Computed values

1. reaction Ru(C6H6)(chd)* → Ru(C6H6)* + chd* on Al-terminated RuAl(100) precovered with 1.2 chd per nm², 1.61 nm² cell, chd: 1,3-cyclohexadiene: harmonic transition-state theory on rev-vdW-DF2 (remark: this method missed its lab check on clean surfaces' barriers; no saddle, and the path may rise further; may be too fast, as any rise to the separated fragments isn't counted) log10 of the forward rate coefficient in s⁻¹ at 200 °C -21.0, log10 of the forward rate coefficient in s⁻¹ at 300 °C -15.2, log10 of the forward rate coefficient in s⁻¹ at 400 °C -11.1, log₁₀ of the reaction probability per gas-surface collision at 300 °C, without blocking by the layer -26.0
2. entrance-channel complex of the gas-phase MoCl$_4$ + H$_2$S → MoH(SH)Cl$_4$ oxidative addition, triplet spin state: ωB97M-V//ωB97X-D3(BJ) (remark: not checked against measurements) ΔH_298 with respect to the isolated reactants -46.8 kJ/mol
3. polar orthorhombic ZrO$_2$ (space group Pca2_1) with 3.12% of the cations replaced by Sc and 1.56% of the anions replaced by H, zero stress, single Zr$_{31}$ScO$_{63}$H SQS cell, homogeneous polarization switching with polar and spacer layers interchanged: r2SCAN (remark: not checked against measurements; another path to the same state is lower) energy barrier for polarization reversal 84.5 meV per formula unit
4. amorphous gallium zinc oxide with an atomic Ga:Zn ratio of 1:1, Zn atom (bonded to 4 O; 2.95 Å from the defect) at an O vacancy (charge +2; the missing O was bonded to 3 Ga; nearest metals Ga at 1.8 Å, Ga at 2.2 Å, Ga at 2.5 Å, Zn at 2.9 Å and Zn at 3.8 Å): r2SCAN (remark: such values missed their lab check; a learned potential made the glass; includes a lasting rearrangement of the glass) C_Q(⁶⁷Zn) -23.7 MHz, quadrupolar asymmetry parameter η$_Q$ 0.55